Computed values

TPSS run on ZrTiN2 [P-6m2], Ta substituting for Zr, 25% Ta finished: mean density of states in a window of roughly ±0.4 eV centred on EF = 0.365 states/eV per atom
PET-OMat-S (machine-learned potential) run on RuNiAl3 [I4mm], (110) surface, 4.3 Å film finished: surface energy σ = 1.67 J/m2
DFT-PBE run on Na4RbCsB2O6 [No. 25] finished: formation energy from the elements = -1.96 eV/atom
PET-OMAD-S (machine-learned potential) run on InAl7P3As2Sb3 [No. 6] finished: Voigt–Reuss–Hill shear modulus = 31.55 GPa, Young's modulus (Voigt–Reuss–Hill average) = 81.02 GPa, highest Γ-point phonon frequency of the simulation cell = 415.6 cm^-1, In8P3As2Sb3–Al8P3As2Sb3 mixing energy (Pm endmembers as reference) = 10.49 meV atom⁻¹, ν_VRH = 0.284, Vickers hardness (empirical model) = 4.765 GPa
SevenNet-0 (machine-learned potential) run on MgSn4GeO6 [Pmm2], N substituting for O (next to 2 Mg), 1 in 12 (remark: doubtful: it includes the strain energy of another functional's geometry) finished: substitutional energy = 3.87 eV
revPBE run on AlInPSb [No. 160], (11-20) face, t_film = 8.5 Å (remark: doubtful: it includes the strain energy of another functional's geometry) finished: surface energy σ = 0.21 J/m2
DFT-PBE run on Pt [Fm-3m], (110) surface, 7.0 Å film finished: surface energy σ = 1.84 J/m2 [observed: Pt (Fm-3m): mean surface energy 2.28 J/m² (at the melting point)]
PBE+D3(BJ) run on MoTaSSe3 [No. 156], neutral H interstitial defect, supercell size: 24 atoms, reference: pure elements finished: defect formation energy = -0.75 eV
PET-OMat-S (machine-learned potential) run on CdMgTeSe [No. 24] finished: incompressibility = 39 GPa
rSCAN run on AlInMgO4 [No. 160] finished: computed maximum bandgap in the neighbourhood of the Fermi energy = 3.302 eV, computed electronic gap between occupied and empty levels = 3.302 eV
DFT-PBEsol run on Ga2InSb2As [No. 156], (11-20) face, t_film = 6.5 Å finished: ionisation energy = 4.74 eV
DFT (LDA) run on W2Nb2S5Te3 [No. 8] (remark: doubtful: it includes the strain energy of another functional's geometry) finished: W4S5Te3–Nb4S5Te3 mixing energy (Cm endmembers as reference) = 3.494 meV atom⁻¹
DFT-PBEsol run on VTi4N5 [No. 71], (001) face, t_film = 14.8 Å finished: surface energy σ = 2.98 J/m2
MACE-MPA-0 (machine-learned potential) run on IrMnGe2 [No. 191] finished: V/N = 16.3 Å3/atom
DFT-PBEsol run on TiZrHf2O8 [No. 82] finished: theoretical density = 8.039 g/cm^3, average nearest-neighbor distance = 1.972 Å, cell parameter a = 4.999 Å, c lattice constant = 10.32 Å, mean separation ⟨d⟩ between zirconium and its 4 closest neighbors = 2.051 Å, mean separation ⟨d⟩ between hafnium and its 4 closest neighbors = 2.103 Å
PW91 run on L10 CuNi, (110) face, t_film = 14.0 Å (remark: doubtful: it includes the strain energy of another functional's geometry) finished: surface energy σ = 1.84 J/m2